{"compound": "4H-SiC", "system": "beryllium at the silicon position adjacent to interstitial hydrogen, 4H polytype, charge -1, nearly C3v symmetry, local vibrational mode: the 4th highest of 4, in a phonon gap", "method": "r2SCAN meta-GGA", "lesser of the fractional contributions to the mode kinetic energy from the 2 C neighbours 1.79 Å away from the Be of the defect": 0.02}
{"compound": "monoclinic HfO2", "space_group": "P21/c", "system": "Ti on Hf's site next to interstitial N, charge +3, C1 symmetry, local vibrational mode: the highest of 2", "method": "r2SCAN meta-GGA", "remark": "the structure may be metastable in r2SCAN", "mode kinetic energy fraction on the defect N": 0.71, "mode kinetic energy fraction on O at 1.40 Å from the defect's N": 0.13, "mode kinetic energy fraction on O at 1.44 Å from the defect's N": 0.08, "mode kinetic energy fraction on O at 1.43 Å from the defect's N": 0.07}
{"compound": "diamond cubic Si", "system": "substitutional arsenic adjacent to interstitial oxygen, charge +1, Cs symmetry, local vibrational mode: the 2nd highest of 2, mostly of atoms other than the defect's O", "method": "r2SCAN meta-GGA", "fractional contribution to the mode kinetic energy from a Si neighbour 1.62 Å away from the O of the defect": 0.47, "fractional contribution to the mode kinetic energy from a Si neighbour 1.60 Å away from the O of the defect": 0.46, "mode kinetic energy fraction on the defect O": 0.04}
{"compound": "hexagonal GaN", "system": "phosphorus at the nitrogen position adjacent to interstitial hydrogen, charge +1, Cs symmetry, local vibrational mode: the 3rd highest of 6 found about its light atoms", "method": "r2SCAN meta-GGA", "remark": "the structure may be metastable in r2SCAN; may lie within the host's longitudinal optical band", "mode kinetic energy fraction on N at 1.02 Å from the defect's H": 0.35, "mode kinetic energy fraction on the defect H": 0.27, "mode kinetic energy fraction on the larger contributor of 2 nearby N atoms": 0.09, "mode kinetic energy fraction on the smaller contributor of 2 nearby N atoms": 0.06, "angle between the c axis and the displacement of the defect H atom [°]": 90}